DFT results

monoclinic Eu5Rh2 [C2/c, no. 15]; r²SCAN; saturation magnetization: 2.04 T; spin polarization at EF: 39 %
tetragonal BaNiZn2Ga [P4/mmm, no. 123]; r²SCAN; saturation magnetization: 0.057 T; spin polarization at EF: -11 %
Ti8CN3 [C2/m]; r²SCAN; saturation magnetization: 0.18 T; spin polarization at EF: 0.0 %
BaNpTaO6 [P-31c]; r²SCAN; saturation magnetization: 0.15 T
In2GaCrO6 [R3]; r2SCAN+U; saturation magnetization: 0.32 T
monoclinic Ni(IO3)2·4H2O [P21/c, no. 14]; r2SCAN+rVV10; saturation magnetization: 0.11 T
tetragonal TiNi2Ir [P4/mmm, no. 123]; r²SCAN; saturation magnetization: 0.15 T; spin polarization at EF: -56 %
orthorhombic Ti2Sn [Cmcm, no. 63]; r²SCAN; saturation magnetization: 0.013 T; spin polarization at EF: -37 %